Computed values

| Formula | Space group | Functional | Elastic constant C33 [GPa] | Elastic constant C44 [GPa] | Polycrystalline Poisson's ratio ν (Hill average) | Polycrystalline P-wave velocity [km/s] | Polycrystalline transverse sound velocity [km/s] | Debye temperature ΘD from the average sound velocity [K] |
|---|---|---|---|---|---|---|---|---|
| MgY2SiO6 | R-3, rhombohedral | r2SCAN | 361.2 | 73.60 | 0.291 | 7.602 | 4.129 | 631.5 |
| Y2InC | P63/mmc | r2SCAN | 152.4 | 34.83 | 0.253 | 4.845 | 2.787 | 324.1 |